Calculated properties

As₄S₃O (space group P1, No. 1) (-3% biaxial strain in the (001) plane) was studied in r2SCAN+D3(BJ), where its longest distance from S to its first shell of neighbours equals 2.296 Å and its strain normal to the (001) plane equals 2.285 %.
SnS (space group Pnma) was studied in GGA-PBEsol, where its longest distance from S to its first shell of neighbours equals 2.674 Å.
WMo₂S₄Te₂ (space group Cm, No. 8) (+2% uniaxial strain along [010]) was studied in rVV10, where its longest distance from S to its first shell of neighbours equals 2.470 Å and its mean transverse strain equals -0.511 %.
Within r²SCAN, Pb₂SSe (space group C2/m, No. 12) (-2% biaxial strain in the (001) plane) is found to have a longest distance from S to its first shell of neighbours of 3.023 Å and a strain normal to the (001) plane of 1.530 %.
Cu₃AsS₄ (space group Pmn2₁, No. 31) was studied in r²SCAN, where its longest distance from S to its first shell of neighbours equals 2.304 Å.
Pb₂Hg₄Se₃S₃ (space group P1, No. 1) (+1% biaxial strain in the (001) plane) was studied in r²SCAN, where its longest distance from S to its first shell of neighbours equals 3.051 Å.
Sc₂SSe₂ (space group Immm, No. 71) was studied in r²SCAN, where its longest distance from S to its first shell of neighbours equals 2.602 Å.
mohite (Cu₂SnS₃) (+1% uniaxial strain along [001]) was studied in GGA-PBEsol, where its longest distance from S to its first shell of neighbours equals 2.521 Å and its mean transverse strain equals -0.326 %.